- monoclinic Al2CuNi (space group #8): PET-OMat-S (machine-learned potential) bulk modulus 134 GPa
- monoclinic ordered Ta0.5Nb0.5P (space group #8): SevenNet-l3i5 (machine-learned potential) bulk modulus 202 GPa
- monoclinic ordered Cd0.5Zn0.5Al2O4 (space group #12): MACE-MPA-0 (machine-learned potential) bulk modulus 186 GPa
- orthorhombic BiIn5Sb4 (space group #44): GGA-PBEsol bulk modulus 41 GPa